Simulation summary

compound  symmetry  system  functional  remark  average of the three principal values of the ¹⁹⁵Pt hyperfine tensor [MHz]
tetragonal SrTiO3  I4/mcm, no. 140  titanium-site platinum, charge -1, spin 1/2, about C1 symmetry, nucleus: Pt with 6 O at 2.00 to 2.17 Å, part of the defect and with the most spin  PBEsol on HSE06 geometries  transition-metal guests' couplings missed their lab check; much of the isotropic part may be the PAW potential's error; some of the distortion may be the host's own; the orbital term is left out, and may be large  12.8
4H-SiC  -  silicon-site platinum, 4H polytype, charge -2, spin 1, on the hexagonal site of Si, about C3v symmetry, nucleus: Pt with 4 C at 2.09 to 2.13 Å, part of the defect and with the most spin  PBEsol on HSE06 geometries  transition-metal guests' couplings missed their lab check; the ground state is unsure; a mean over unlike nuclei or directions; much of the isotropic part may be the PAW potential's error; the orbital term is left out, and may be large  -245
monoclinic ZrO2  P2_1/c, no. 14  zirconium-site platinum, charge -3, spin 1/2, about C1 symmetry, nucleus: Pt with 4 O at 2.02 to 2.33 Å and 1 Zr at 2.79 Å, part of the defect and with the most spin  PBEsol on HSE06 geometries  transition-metal guests' couplings missed their lab check; this charge is never the stable one; much of the isotropic part may be the PAW potential's error; the orbital term is left out, and may be large  1259